Simulation summary

At the r2SCAN + SOC level, C30H22Fe2N4O4 [P-1] shows a valence spin splitting of 0.00 meV, a valence spin splitting coefficient α of 0.00 eV Å, a conduction spin splitting of 0.00 meV and a conduction spin splitting coefficient α of 0.00 eV Å.

According to r2SCAN + SOC, TlBiMg2O6 [R3] has a valence spin splitting of 7 meV and a conduction spin splitting of 0.00 meV.